First-principles data

We ran r²SCAN on TlPaSiO5 in C2/c and found that its cell volume per atom is 16 A^3/atom.
When LiPtI4 in P21/c is calculated with r2SCAN+rVV10, the cell volume per atom is 31 A^3/atom.
When CsU(AsO4)2 in P-3m1 is calculated with r2SCAN+U, the cell volume per atom is 20 A^3/atom.
We ran r2SCAN+rVV10 on Rb2TaBr4F2 in C2/m and found that its cell volume per atom is 29 A^3/atom.